First-principles data

| compound | space group | case | theory | remark | E_form [eV] |
|---|---|---|---|---|---|
| Hf3C2Sb | P63/mmc, No. 194 | neutral V_Hf (3-fold site), 48-atom cell, from the pure elements | HSE06 | doubtful: it includes the strain energy of another functional's geometry | 4.26 |
| Ti3TaWC5 | R3m, No. 160 | neutral Ti_Ta, 40-atom cell, from the pure elements | SOGGA11 | doubtful: it includes the strain energy of another functional's geometry | -0.48 |